DFT results

Ta2Nb2Ru5Co [No. 8] by GAM (remark: doubtful: it includes the strain energy of another functional's geometry) → mixing enthalpy with respect to C2/m Nb4Ru5Co and C2/m Ta4Ru5Co 1.009 meV/atom
TaNb3Ru5Co [Cm] by GAM (remark: doubtful: it includes the strain energy of another functional's geometry) → mixing enthalpy with respect to C2/m Nb4Ru5Co and C2/m Ta4Ru5Co -1.931 meV/atom